Formula; Functional; Energy from the start [eV]
Si: the Si(001) surface with 1 F, 1 Si and 1 H added, structure 3e5430; DFT-r2SCAN; -1.49